{"compound": "bixbyite In2O3", "space_group": "Ia-3, #206", "system": "point defect Zn_{In}, charge 0, spin 1/2, on the In site with 6 O at a mean 2.19 Å, about C2 symmetry, nucleus: In with 6 O at 2.17 to 2.22 Å, 2.22 Å from the atom with the most spin, mean of 2 alike", "method": "DD-PBE0 on HSE06 geometries", "remark": "a lower, rearranged state exists", "quadrupole coupling eQVzz/h of ¹¹⁵In [MHz]": 153, "net spin on the atom (in its Voronoi cell) [electrons]": -0.004}